r²SCAN run on amorphous InGaZnO_x (In/Ga/Zn molar ratio 3/1/1), H atom (of a hydroxyl; nearest O at 0.975 and 1.89 Å; its O has Zn at 1.97 Å (which has 4 O), In at 2.17 Å (6 O), In at 2.60 Å (6 O)) at interstitial H (charge -1; as a hydroxyl; nearest metals Zn at 2.4 Å, In at 2.6 Å, Ga at 2.6 Å, In at 2.7 Å and In at 2.9 Å) (remark: such values missed their lab check, which had only other elements; a learned potential made the glass; metals trap two of the electrons, and in HSE06 such forms are almost never as stable as charge +1; includes a lasting rearrangement of the glass) finished: C_Q (e²qQ/h) of ²H = 0.261 MHz, quadrupolar asymmetry parameter ηQ = 0.04
r²SCAN run on Gd- and F-doped o-HfO2 (Pca2₁), Gd on 6.25% of cation sites and F on 3.12% of anion sites, stress-free, one quasi-random Hf30Gd2O62F2 cell, uniform polarization reversal with oxygen crossing the cation planes, through Pbcm (remark: the same calculation in r2SCAN+rVV10 missed its lab check; real films switch at far lower fields) finished: intrinsic coercive field for forward switching, from the steepest slope of the energy path = 19.3 MV/cm, backward intrinsic coercive field (maximum-slope estimate from the switching path) = 18.8 MV/cm
r²SCAN run on Si-doped monoclinic Hf0.25Zr0.75O2 (P21/c) with 6.25% of cation sites substituted, stress-free, one quasi-random Zr23Hf7Si2O64 cell (remark: not checked against measurements; a more distorted form of the stress-free polar phase is lower) finished: energy difference from the polar Pca2_1 phase, E − E(Pca2_1) = -51.0 meV per formula unit
r²SCAN+rVV10 run on an α-In2Se3-type monolayer of Al2SSe2 (S-Al-Se-Al-Se from the bottom), the polar form is the one with its fourfold metal below, uniform polarization reversal at fixed lattice, starting with the fourfold metal below and sixfold above, s is the path length over all atoms (remark: not checked against measurements) finished: ΔE at s = 4.66 Å = 56.8 meV per 5-atom cell
HSEsol run on rhombohedral perovskite AlLaO3, defect pair of a F atom occupying an O lattice site and a Mg atom occupying an Al lattice site (F_O–Mg_Al), in its lowest form at each charge (remark: rough, as the host's stress is far from linear; not checked against measurements) finished: V_rel (q = +2, EF = VBM) = 8.6 Å^3, defect relaxation volume in charge state +2 at EF = E_CBM = 5.1 Å^3
r²SCAN+rVV10 run on antipolar orthorhombic (Pbca) Hf0.5Zr0.5O2 doped with 6.25 cat.% Ba, charge-compensated by oxygen vacancies on 3.12% of the O sites, clamped to the polar phase's (001) plane at -2% biaxial strain, in its own lowest orientation, one quasi-random Hf15Zr15Ba2O62 cell (remark: not checked against measurements) finished: total energy difference with respect to the Pca2_1 ferroelectric film = -54.3 meV per formula unit
RPBE//rev-vdW-DF2 run on the reaction chd* → cyclo[CH2CHCHCHCHCH]* + H* on Mo(110) precovered with 3.6 N(CH3)2 per nm², 1.12 nm² cell, chd: 1,3-cyclohexadiene (remark: the layer rearranges into a higher form than its reference, and a lower one may exist; any barrier to entering the layer is left out) finished: TS energy vs. gas-phase reactant = 1.65 eV
r²SCAN-D4/SMD//B3LYP-D4 with no outer waters run on aqueous conversion of [Cu(C3H4N2)3(H2O)2]²⁺ (square pyramidal, doublet, ligand bound by 3 ring N, protonated at ring N ×3) to [Cu(C3H4N2)3(H2O)]²⁺ (square planar, doublet, ligand bound by 3 ring N, protonated at ring N ×3), balanced by liquid water; ligand, in any protonation state: imidazole (remark: not checked against measurements) finished: standard Gibbs free energy change at 25 °C = 12.4 kJ mol⁻¹
RPBE//rev-vdW-DF2 run on the reaction AlH3(N(CH3)3)* → AlH3* + N(CH3)3* on Al-terminated NiAl(100) (remark: this method puts whole depositions too far uphill) finished: reaction energy for separately adsorbed reactants and products = 0.30 eV
PBEsol on r²SCAN geometries run on V2N in P-31m, trigonal, vacancy-assisted Cr migration, on V's site, paired with a vacancy of V (remark: the same calculation in r2SCAN missed its lab check) finished: diffusion activation energy at constant vacancy concentration = 2.69 eV
rev-vdW-DF2 on r²SCAN+rVV10 geometries run on lone Se atom on free-standing monolayer h-BN with a four-atom defect hole consisting of one N site and its three neighbouring sites, at its deepest site (remark: bonds of the sheet break open) finished: net magnetic moment = 2 μB, magnitude of the strongest oppositely oriented atomic moment, PAW-sphere integration = 0.16 μB, largest local magnetic moment (magnitude, within the PAW sphere) = 0.46 μB
r²SCAN on r²SCAN+rVV10 geometries run on (-111) face of monoclinic-phase HfO2 hydroxylated to 2.3 terminal and 2.3 bridging OH nm⁻² with 2.3 coadsorbed H2O nm⁻², surface Hf atom (bonded to 6 O, and to O of the adsorbate; 1.9 Å below the adsorbate-free surface's top heavy atom) beside reacted acetylacetone (enol) (split into C5H7O2 (on Hf) and H (on O)), coverage 0.76 per nm² (remark: other products may be lower) finished: ground-state Bader charge of Hf = 2.68 e, Bader charge of Hf with the core hole (hole charge included) = 2.83 e
r²SCAN+rVV10 run on shorted metal-ferroelectric-metal structure of Pca2_1 HfO2(001) with W(110) as top and bottom electrodes, 8 cation planes thick, bcc W strained to fit the film, abrupt single-domain model, polarization counted from cubic fluorite, with 1/2 N added for each outermost cation at its top interface, polarized away from the top interface (remark: not checked against measurements; includes any change in the interface's reconstruction) finished: ΔE(stoichiometric → N-rich interface), with N taken from N2 at 0 K, uncorrected = -2.26 eV per N added
HSE06 (partly with r²SCAN force constants) + T-matrix and Boltzmann transport run on 3C-SiC, Li atom occupying a C lattice site (Li_C), charge +1, 2 unpaired electrons, Li relaxed off the site, like an interstitial beside a vacancy, no free-carrier scattering, 1e20 defects/cm³ (remark: the same calculation in r2SCAN missed its lab check on dopants that give free carriers; the defect's scattering is probably a little low; leaves out scattering by the defect's spin or reorientation; may not be converged in the phonon mesh; from a small supercell, whose images affect the defect strongly; rough, as a distortion around the defect is nearly unstable) finished: phonon thermal conductivity degradation (T = 300 K) = 83 %, extra thermal resistivity at T = 300 K = 9.3 m K/kW
HISS + transition-state theory with r²SCAN prefactors run on oxygen vacancy in amorphous In–Ga–Zn–O (In:Ga:Zn = 4:1:1), 174-atom sample no. 3 (remark: a learned potential made the glass; not checked against measurements) finished: Ea of defect diffusion in charge state +2, 100–400 °C = 1.37 eV, base-10 logarithm of the diffusivity prefactor D0 in cm²/s in the +2 charge state, 100–400 °C = 0.3
r²SCAN run on amorphous InGaZnO_x (In/Ga/Zn molar ratio 2/3/1), O atom (bonded to 2 In and 1 Ga; 2.94 Å from the defect) at an O vacancy holding one H (charge +1; as H on metal; the missing O was bonded to 2 In and 2 Ga; nearest metals Ga at 1.9 Å, Ga at 2.4 Å, In at 2.4 Å, In at 2.8 Å and In at 3.4 Å) (remark: not checked against measurements; a learned potential made the glass; without the cell's charged background, about 0.2 eV higher per unit of positive charge; with the core hole its sign may differ) finished: O 1s binding energy shift without final-state effects, relative to the O average in the defect-free film = 0.29 eV, O 1s BE shift (initial state only, same atom, defective minus pristine) = -0.02 eV